Calculated properties

At the rev-vdW-DF2//r²SCAN+rVV10 level, the removal of one surface atom as Cu(g) on Cu(110) surface carrying 16.7 adsorbed bromine atoms per nm², with no termination before adsorption (0.72 nm² surface cell) (remark: not checked against measurements; a rebuilt layer, which a real surface needn't reach; an upper bound) shows an E_removal (easiest site found, any ligands from the surface) of 4.40 eV.
According to rev-vdW-DF2//r²SCAN+rVV10, the removal of one surface atom as SiF(g) on Si(100)-(2×1):Cl (one Cl on each dimer atom) with 0.8 Cl per nm² replaced by F (1.18 nm² surface cell) (remark: not checked against measurements; an upper bound) has an E_removal (easiest site found, any ligands from the surface) of 5.64 eV.
At the RPBE//r²SCAN+rVV10 level, the removal of one surface atom as AlF3(g) on F-covered AlN(10-10) at a coverage of 19.4 F atoms/nm², starting from the clean surface (0.93 nm² surface cell) (remark: not checked against measurements; a rebuilt layer, which a real surface needn't reach; an upper bound) shows an E_removal (easiest site found, any ligands from the surface) of 1.31 eV.
At the RPBE//r²SCAN+rVV10 level, the removal of one surface atom as HfF4(g) on F-substituted a-HfO2, 6.7 of the initial 6.7 OH per nm² exchanged for F (1.20 nm² surface cell) (remark: not checked against measurements; a rebuilt layer, which a real surface needn't reach; an upper bound; one patch of a glass that a learned potential made) shows an E_removal (easiest site found, any ligands from the surface) of 3.96 eV.
According to RPBE//r²SCAN+rVV10, the removal of one surface atom as H2O(g) on HBr-adsorbed α-quartz SiO2(0001) (2.8 molecules/nm², initially bare with Si–O–Si termination) (1.44 nm² surface cell) (remark: not checked against measurements; a rebuilt layer, which a real surface needn't reach; an upper bound) has an E_removal (easiest site found, any ligands from the surface) of 2.77 eV.
According to rev-vdW-DF2//r²SCAN+rVV10, the removal of one surface atom as ZnCl2(g) on initially bare amorphous InGaZnO4, after replacing 0.9 O per nm² by 2 Cl each (1.16 nm² cell) (remark: not checked against measurements; an upper bound; one patch of a glass that a learned potential made) has an E_removal (easiest site found, any ligands from the surface) of 3.74 eV.
According to rev-vdW-DF2//r²SCAN+rVV10, the removal of one surface atom as H2O(g) on hydroxylated anatase TiO2(001) with 4.7 terminal OH/nm² after adsorption of 4.7 HCl/nm² (1.28 nm² surface cell) (remark: not checked against measurements; an upper bound) has an E_removal (easiest site found, any ligands from the surface) of 1.20 eV.
According to RPBE//r²SCAN+rVV10, the removal of one surface atom as AlF(g) on initially bare Al(100), after adsorbing 25.1 F per nm² (1.27 nm² cell) (remark: not checked against measurements; a rebuilt layer, which a real surface needn't reach; an upper bound) has an E_removal (easiest site found, any ligands from the surface) of 3.35 eV.
At the rev-vdW-DF2//r²SCAN+rVV10 level, the removal of one surface atom as H2O(g) on (10-10) surface of wurtzite ZnO with 1.5 HF per nm² adsorbed on the bare surface (1.34 nm² surface cell) (remark: not checked against measurements; an upper bound) shows an E_removal (easiest site found, any ligands from the surface) of 1.95 eV.
According to r²SCAN+rVV10, the removal of one surface atom as RuO4(g) on O-covered RuAl(110) at a coverage of 4.0 O atoms/nm², starting from the clean surface (1.00 nm² surface cell) (remark: not checked against measurements; an upper bound; r2SCAN+rVV10's magnetism here may be an artefact; this coverage is unstable against its neighbours, or a lower structure was missed) has an E_removal (easiest site found, any ligands from the surface) of 11.13 eV.
According to RPBE//r²SCAN+rVV10, the removal of one surface atom as GeI(g) on H-terminated Ge(111) (one H per top Ge atom) with 0.8 H per nm² replaced by I (1.25 nm² surface cell) (remark: not checked against measurements; an upper bound) has an E_removal (easiest site found, any ligands from the surface) of 3.47 eV.
At the rev-vdW-DF2//r²SCAN+rVV10 level, the removal of one surface atom as GeI(g) on Si0.5Ge0.5(100)-(2×1) with one H per dimer atom, after substituting I for 3.3 H per nm² (1.23 nm² surface cell) (remark: not checked against measurements; an upper bound; one random arrangement of the alloy) shows an E_removal (easiest site found, any ligands from the surface) of 4.78 eV.